{"compound": "gallium phosphide", "system": "magnesium-on-gallium substitution complexed with a zinc-on-gallium substitution, charge -1, spin 1/2, about Cs symmetry, nucleus: P with 2 Ga at 2.32 Å, 1 Zn at 2.36 Å and 1 Mg at 2.52 Å, with the most spin", "method": "r²SCAN on HSE06 geometries", "remark": "probably depends on the cell's size; the isotropic part lacks core polarization", "A_iso(³¹P) [MHz]": 86.9, "anisotropic part of the ³¹P hyperfine tensor, (A∥ − a_iso)/2 [MHz]": 87.3}